Simulation summary

[PBEsol on HSE06 geometries] GaAs, H interstitial neighboring Se incorporated on the As sublattice, charge +1, spin 1/2, about C3v symmetry, nucleus: As with 4 Ga at 2.44 to 2.45 Å, 8.56 Å from the atom with the most spin, mean of 3 alike (remark: this charge is never the stable one): quadrupole coupling eQVzz/h of ⁷⁵As = -6.38 MHz, net spin on the atom (in its Voronoi cell) = 0.014 electrons